sapphire (Al₂O₃), interstitial Co atom, charge +2, spin 3/2, about Ci symmetry, nucleus: Al with 6 O at 1.82 to 1.99 Å and 1 Co at 2.25 Å, 2.25 Å from the atom with the most spin, mean of 2 alike by DFT-HSE06 (remark: the isotropic part lacks core polarization) → aluminum-27 A-tensor principal value closest to zero -3.35 MHz, principal ²⁷Al hyperfine coupling of second-largest magnitude -6.90 MHz, largest-magnitude principal component of A(²⁷Al) -6.93 MHz
wurtzite AlN (P63mc), Ga on Al's site next to Zn on Al's site, charge +1, spin 1, about Cs symmetry, nucleus: Al with 4 N at 1.87 to 1.91 Å, 1.91 Å from the atom with the most spin, mean of 2 alike by DFT-HSE06 (remark: the isotropic part lacks core polarization) → aluminum-27 A-tensor principal value closest to zero -10.4 MHz, principal ²⁷Al hyperfine coupling of second-largest magnitude -12.1 MHz, largest-magnitude principal component of A(²⁷Al) -12.3 MHz